Calculated properties

Q: What does r2SCAN meta-GGA give for SrHfPtAu2 [#51]?
A: The volume is 22 Å3/atom.

Task: estimate the HSE06 hybrid DFT result for lithium nitrate [#182].
Answer: calculated smallest direct band-gap energy E_g,dir 4.83 eV

Q: What does r2SCAN meta-GGA give for Mn2In [#139]?
A: The net magnetic moment μ is 0.0 μB/atom.

Task: estimate the diffusion Monte Carlo on cohesion (with LDA's fixed nodes) result for bromine monofluoride [#19].
Answer: DMC cohesive energy 1.53 eV per atom

Task: estimate the HSE06 hybrid DFT result for silicon pyrophosphate [#4].
Answer: calculated smallest direct band-gap energy E_g,dir 7.96 eV

Q: What does r2SCAN meta-GGA give for Ti4RuGe [P-3m1]?
A: The enthalpy of formation is -0.5 eV per atom.

Task: estimate the r2SCAN+rVV10 result for Bi2Sb2PoTe2 [#166].
Answer: enthalpy of formation -0.1 eV per atom

Q: What does r2SCAN+rVV10 give for Au4MoTe4 [#1]?
A: The volume is 24 Å3/atom.

Task: estimate the the RPA on formation and cohesion (on r2SCAN's orbitals) result for BaSi6N8 [#44].
Answer: RPA-calculated E_form -1.24 eV per atom and cohesive energy E_coh from ACFDT-RPA 5.69 eV per atom

Task: estimate the r2SCAN+DMFT at 600 K with a fixed double counting result for Nb3W3Mn7 [#160] (double counting: fixed, bands: r2scan, kelvin: 600).
Answer: smaller of the magnetic-ion shares of the valence and conduction band edge states in DMFT, taken as 0 when no gap exists or a wide band sets it 0.00 %

Q: What does r2SCAN meta-GGA give for TaNb2C3 [P63/mcm]?
A: The shear modulus G is 214 GPa and the Young's modulus E is 525 GPa.

Q: What does r2SCAN meta-GGA give for MnRu3 [#194]?
A: The highest zone-centre vibrational wavenumber excluding the longitudinal-optical (LO) shift is 237 1/cm.

Task: estimate the r2SCAN meta-GGA result for NaRuO(SO4) [#15].
Answer: volume 12 Å3/atom

Q: What does r2SCAN+rVV10 give for bismuth diselenide [#12]?
A: The ρ is 7.30 g/cm³, the energy relative to competing phases is 15 meV per atom and the E_coh per atom is 3.00 eV per atom.

Task: estimate the r2SCAN meta-GGA result for Mo7C2 [#63].
Answer: calculated band gap 0.0 eV

Task: estimate the r2SCAN meta-GGA result for BeCrO3 [#31].
Answer: shear modulus G 136.1 GPa and Young's modulus E 343 GPa

Q: What does r2SCAN meta-GGA give for ZrCoPd2 [#156]?
A: The volume is 15 Å3/atom.

Q: What does rev-vdW-DF2 give for GeTeSe [#11]?
A: The ρ is 5.71 g/cm³, the energy relative to competing phases is 70 meV per atom and the DOS at E_F is 0.05 per eV per atom.
Experimentally, GeTeSe (α) has a density of 5.6 g/cm³.

Q: What does r2SCAN meta-GGA give for Mn6N [#12]?
A: The ρ is 6.19 g/cm³, the energy relative to competing phases is 6 meV per atom, the E_coh per atom is 3.67 eV per atom and the DOS at E_F is 0.61 per eV per atom.

Task: estimate the r2SCAN meta-GGA result for BaSr5TiRu3SbO18 [#146].
Answer: ρ 5.96 g/cm³, energy relative to competing phases 29 meV per atom and E_coh per atom 5.40 eV per atom

Task: estimate the HSE06 hybrid DFT result for Y3In5S12 [#13].
Answer: calculated band gap 1.2 eV

Task: estimate the r2SCAN+U result for MnHf3Mo8O32 [R-3m].
Answer: enthalpy of formation -2.2 eV per atom

Task: estimate the r2SCAN+U+rVV10 result for CoWO4(CO2) [Pc].
Answer: calculated band gap 2.8 eV

Q: What does r2SCAN+U give for NiAlTaO6 [#13]?
A: The ρ is 6.69 g/cm³ and the energy relative to competing phases is 61 meV per atom.